At the DD-PBE0 on HSE06 geometries level, a substitutional silicon impurity at the zirconium site complexed with an oxygen monovacancy (SiZr–VO) in monoclinic zirconia (charge +1, spin 1/2, on the O site with 3 Zr at a mean 2.09 Å, about C1 symmetry, nucleus: Zr with 6 O at 2.03 to 2.29 Å, with the most spin) (remark: hardly checked against measurements for such a metal; this charge is never the stable one; much of the isotropic part may be the PAW potential's error; the isotropic part is numerically unsure by about 3 MHz; the orbital term is left out, and may be large; the isotropic part lacks core polarization) shows a ⁹¹Zr isotropic hyperfine coupling constant of -117 MHz.
At the DD-PBE0 on HSE06 geometries level, a substitutional lanthanum impurity at the zirconium site complexed with a substitutional tantalum impurity at the hafnium site (LaZr–TaHf) in ordered Hf₀.₅Zr₀.₅O₂ [Pc] (polar orthorhombic phase, Hf and Zr in alternate (001) planes, charge -1, spin 1/2, about C1 symmetry, nucleus: Zr with 7 O at 2.04 to 2.26 Å, 3.45 Å from the atom with the most spin) (remark: hardly checked against measurements for such a metal; the isotropic part is numerically unsure by about 3 MHz; the isotropic part lacks core polarization) shows a ⁹¹Zr isotropic hyperfine coupling constant of -6.86 MHz.